DFT results

DFT (r2SCAN) predicts that the complex formed by substitutional sulfur and the oxygen interstitial in silicon (Si) (charge +2, Cs symmetry, local vibrational mode: the 2nd highest of 2, mainly a stretch of Si-O) has a harmonic wavenumber of 640 cm-1, a harmonic wavenumber (64-site cell, one k-point) of 648 cm-1 and a harmonic wavenumber (¹⁸O in place of ¹⁶O at the defect's O) of 636 cm-1.